Pd3ZrSi2Ge2 in Pm / r2SCAN meta-GGA / Pd-site bond distance averaged over the first neighbor shell 2.747 Å